Simulation summary

Q: What does WC give for Te on the Cl site in a sheet of Fe2AsCl (11.1% Te-doped)?
A: The D(E) averaged from about 0.4 eV below to about 0.4 eV above EF is 0.523 states/eV per atom, the spin polarization ratio near the Fermi energy is 26.38 %, the net spin magnetization integrated over the cell is 41.98 μ_B and the largest atomic spin magnetic moment is 2.395 μ_B.

Q: What does LDA give for C15 HfCo2?
A: The D(E) averaged from about 0.4 eV below to about 0.4 eV above EF is 1.365 states/eV per atom, the spin polarization ratio near the Fermi energy is -0.36 % and the largest atomic spin magnetic moment is 0.008 μ_B.

Task: estimate the PW91 result for BeCo2Si (space group Fm-3m) (remark: doubtful).
Answer: D(E) averaged from about 0.4 eV below to about 0.4 eV above EF 0.402 states/eV per atom

Q: What does SCAN give for N on the O site (next to 1 Si) in W2GeSiO8 (space group Cmmm, orthorhombic) (12.5% N-doped)?
A: The D(E) averaged from about 0.4 eV below to about 0.4 eV above EF is 0.174 states/eV per atom.

Q: What does PBE give for Ge on the Si site (site 1 of 2) in Co4HfZrSi4 (space group Cmmm, orthorhombic) (8.33% Ge-doped)?
A: The D(E) averaged from about 0.4 eV below to about 0.4 eV above EF is 0.594 states/eV per atom.

Q: What does PBEsol give for S on the C site (next to 2 Mo, 1 V and 3 W) in V2W2MoC3N2 (space group Cm, monoclinic) (11.1% S-doped)?
A: The D(E) averaged from about 0.4 eV below to about 0.4 eV above EF is 0.203 states/eV per atom.

Q: What does PBEsol give for a neutral Y vacancy defect in C14 Mg2Y (space group P6_3/mmc, hexagonal) (periodic cell with 36 atoms)?
A: The D(E) averaged from about 0.4 eV below to about 0.4 eV above EF is 1.065 states/eV per atom.

Task: estimate the PBEsol result for Fe on the Co site (site 3 of 3) in Co3NiB2 (space group Cmmm, orthorhombic) (sublattice concentration 1/18).
Answer: D(E) averaged from about 0.4 eV below to about 0.4 eV above EF 0.946 states/eV per atom, spin polarization ratio near the Fermi energy -40.10 %, net spin magnetization integrated over the cell 17.37 μ_B and largest atomic spin magnetic moment 1.898 μ_B

Task: estimate the r²SCAN result for P substituting for N (site 3 of 4) in Hf4Ti3N7 (space group R-3m) (14.3% P).
Answer: D(E) averaged from about 0.4 eV below to about 0.4 eV above EF 0.373 states/eV per atom

Q: What does r²SCAN give for Ge on the Si site (next to 4 Hf and 4 Si) in ZrSi2-type HfSi2 (5% Ge-doped)?
A: The D(E) averaged from about 0.4 eV below to about 0.4 eV above EF is 0.229 states/eV per atom.

Task: estimate the optB86b-vdW result for Sn on the Ge site in WGe2 (space group I4/mmm, tetragonal) (sublattice concentration 1/18).
Answer: D(E) averaged from about 0.4 eV below to about 0.4 eV above EF 0.270 states/eV per atom

Q: What does TPSS give for W on the Mo site (site 2 of 2) in NbMo2TiN4 (space group P2/m, monoclinic) (25% W-doped)?
A: The D(E) averaged from about 0.4 eV below to about 0.4 eV above EF is 0.337 states/eV per atom.

Task: estimate the vdW-DF-C09 result for In on the Au site in SrAuSi3 (space group I4mm, tetragonal) (sublattice concentration 1/5).
Answer: D(E) averaged from about 0.4 eV below to about 0.4 eV above EF 0.257 states/eV per atom

Q: What does WC give for BaSrRh4Ge4 (space group C2/m, monoclinic)?
A: The D(E) averaged from about 0.4 eV below to about 0.4 eV above EF is 0.353 states/eV per atom.

Task: estimate the rev-vdW-DF2 result for a neutral Si vacancy defect (site 7 of 7) in W3MoGeSi7 (space group Cm, monoclinic) (periodic cell with 36 atoms).
Answer: D(E) averaged from about 0.4 eV below to about 0.4 eV above EF 0.311 states/eV per atom

Q: What does PBEsol give for P on the S site (next to 6 Mo) in ZrMoCS (space group P-6m2, hexagonal) (25% P-doped)?
A: The D(E) averaged from about 0.4 eV below to about 0.4 eV above EF is 0.472 states/eV per atom.

Task: estimate the PBE+D3(BJ) result for a neutral Se vacancy defect (site 1 of 2) in Pt3S2Se4 (space group C2/m, monoclinic) (periodic cell with 27 atoms) (remark: doubtful).
Answer: D(E) averaged from about 0.4 eV below to about 0.4 eV above EF 0.267 states/eV per atom

Task: estimate the LDA result for neutral antisite Ge on the Sn sublattice in GeSiCSn (space group P3m1, trigonal) (periodic cell with 36 atoms).
Answer: D(E) averaged from about 0.4 eV below to about 0.4 eV above EF 0.073 states/eV per atom

Q: What does AM05 give for C substituting for B in ScCo3B2 (space group P6/mmm) (25% C)?
A: The D(E) averaged from about 0.4 eV below to about 0.4 eV above EF is 0.524 states/eV per atom.

Task: estimate the PBE result for a neutral Sr vacancy in SrGa2H2 (space group P-3m1) (30-atom cell).
Answer: D(E) averaged from about 0.4 eV below to about 0.4 eV above EF 0.149 states/eV per atom

Q: What does GFN1-xTB (tight binding) give for Si5C (space group C2/m, monoclinic)?
A: The D(E) averaged from about 0.4 eV below to about 0.4 eV above EF is 0.138 states/eV per atom.

Task: estimate the PBE+D3(BJ) result for Si substituting for As (site 7 of 7) in SbAs7 (space group Pm) (1 in 28).
Answer: D(E) averaged from about 0.4 eV below to about 0.4 eV above EF 0.176 states/eV per atom

Q: What does r²SCAN give for Zr on the Ta site (next to 7 Ge and 3 Si) in Ta3Ge5Si (space group C2, monoclinic) (sublattice concentration 1/9)?
A: The D(E) averaged from about 0.4 eV below to about 0.4 eV above EF is 0.290 states/eV per atom.

Q: What does vdW-DF-cx give for Cu on the Ge site in Co3NiGeSi3 (space group R3, rhombohedral) (sublattice concentration 1/4)?
A: The D(E) averaged from about 0.4 eV below to about 0.4 eV above EF is 0.336 states/eV per atom.